Simulation summary

* Li4Zn4As3P in P-43m, cubic: PET-OMat-S (machine-learned potential) B0 65 GPa
* In2GaAlN4 in P2_1, monoclinic, neutral N vacancy defect (v(N)) (next to 1 Ga and 3 In), 32-atom cell, μi = μi(pure element): r²SCAN E_f 2.06 eV
* Ni3Al2Sb2 in Cm, (010) surface, 5.9 Å film: r²SCAN mean density of states in a window of roughly ±0.2 eV centred on EF 0.544 states/eV per atom
* SnGe3Te4 in Cm, monoclinic, (0 1 0) face, d_slab = 10.6 Å: HSE theoretical bandgap energy 0.70 eV
* InGaAlSb3 in Imm2, orthorhombic: SCAN theoretical bandgap energy 0.31 eV
* TaS2, Ta-site In (In(Ta)) in a sheet, 25% In substitution: GGA-PBE (remark: doubtful: differences from other cells or methods may come from unequal k-meshes, smearings or other settings) E_vac − EF 5.24 eV
* RuO2 in P42/mnm, Bi substituting for Ru, 25% Bi: GGA-PBE mean density of states in a window of roughly ±0.4 eV centred on EF 0.649 states/eV per atom
* TaSiC2 in P3m1, trigonal: r²SCAN lattice parameter a 3.212 Å, c lattice constant 16.39 Å